Simulation summary

Hf6PdGa2 (P-62m)
functional: r2SCAN
DOS at E<sub>F</sub> with SOC: 0.72 per eV per atom

SrPt2SbAs (P4/nmm)
functional: r2SCAN
DOS at E<sub>F</sub> with SOC: 0.55 per eV per atom

ZnFe<sub>5</sub>Hf<sub>6</sub> (Immm)
functional: r2SCAN
DOS at E<sub>F</sub> with SOC: 0.49 per eV per atom
cohesive energy with SOC: 5.19 eV atom⁻¹

Ir<sub>5</sub>RuV<sub>2</sub> (Pbam)
functional: r2SCAN
DOS at E<sub>F</sub> with SOC: 0.61 per eV per atom
cohesive energy with SOC: 6.40 eV atom⁻¹

Pd2CuAu (P4/mmm)
functional: r2SCAN
DOS at E<sub>F</sub> with SOC: 0.62 per eV per atom

Nb4Au2CN (P-3m1)
functional: r2SCAN
DOS at E<sub>F</sub> with SOC: 0.50 per eV per atom

Pt<sub>14</sub>PdMg (P4/mmm)
functional: r2SCAN
DOS at E<sub>F</sub> with SOC: 1.29 per eV per atom

Hf3TaB4 (Pm)
functional: r2SCAN
DOS at E<sub>F</sub> with SOC: 0.35 per eV per atom
cohesive energy with SOC: 7.11 eV atom⁻¹

NiPdAuIn (F-43m)
functional: r2SCAN
DOS at E<sub>F</sub> with SOC: 0.47 per eV per atom

CoHf<sub>6</sub>P<sub>2</sub> (P-62m)
functional: r2SCAN
DOS at E<sub>F</sub> with SOC: 0.59 per eV per atom
cohesive energy with SOC: 6.08 eV atom⁻¹

IrNiTiMg (F-43m)
functional: r2SCAN
DOS at E<sub>F</sub> with SOC: 0.62 per eV per atom
cohesive energy with SOC: 4.89 eV atom⁻¹

MoIr5Ga4 (P4/mmm)
functional: r2SCAN
DOS at E<sub>F</sub> with SOC: 0.33 per eV per atom

NpNiTlS<sub>3</sub> (P2<sub>1</sub>/m)
functional: r2SCAN
DOS at E<sub>F</sub> with SOC: 0.26 per eV per atom

RhMgAc<sub>2</sub>O<sub>6</sub> (P2<sub>1</sub>/c)
functional: r2SCAN
DOS at E<sub>F</sub> with SOC: 0.18 per eV per atom

AuSr (Pnma)
functional: r2SCAN
DOS at E<sub>F</sub> with SOC: 0.51 per eV per atom

IrTi<sub>8</sub>Si<sub>2</sub> (C2/m)
functional: r2SCAN
DOS at E<sub>F</sub> with SOC: 0.94 per eV per atom
cohesive energy with SOC: 5.32 eV atom⁻¹